Simulation summary

6H-Ba3LuRu2O9 by DFT (r2SCAN) -> bulk modulus 134 GPa
monoclinic BaGaPaO5 [C2/c] by DFT (r2SCAN) -> electrons per atom (filled shells, Pa 6d) 1.6, band centre from the valence band top (filled shells, Pa 6d) -2.70 eV, electrons per atom (filled shells, Pa 5f) 1.5, band centre from the valence band top (filled shells, Pa 5f) -1.52 eV, electrons per atom (filled shells, O 2p) 4.8, band centre from the valence band top (filled shells, O 2p) -1.67 eV
Ba3Bi2O6 [P-1] by DFT (r2SCAN) -> mean electron mass 3.20 electron masses
orthorhombic Fe2NiPt6 [Fmmm] by DFT (r2SCAN) (remark: metallic, and in good metals electrons carry most of the heat) -> bulk over shear modulus 2.64, longitudinal sound speed 4.56 km/s, transverse sound speed 2.29 km/s, mean sound speed 2.56 km/s, Debye temperature 315 K, minimum lattice thermal conductivity 0.87 W/(m K)
monoclinic Na9GdSi4S12 [C2] by DFT (r2SCAN) -> volume 21.5 Å³ per atom
monoclinic Sn2SiS4 [P21/c] by r2SCAN+rVV10 shifted to the HSE06 gap -> refractive index at long wavelengths 2.68, electronic permittivity 7.17, refractive index at 589 nm 2.93, birefringence at long wavelengths 0.161, birefringence at 589 nm 0.216, onset of direct absorption at 1 per μm 2.73 eV
Rb2CaMnBr6 [R-3] by r2SCAN+U+rVV10 -> field gradient Vzz (Br) 14.3 ×10²¹ V/m², field gradient's asymmetry (Br) 0.06, quadrupole coupling size (Br) 107 MHz, highest NQR line (Br) 53.3 MHz
trigonal Zr2CoCuGe2 [P3m1] by hybrid DFT (HSE06) -> theoretical band gap 0.00 eV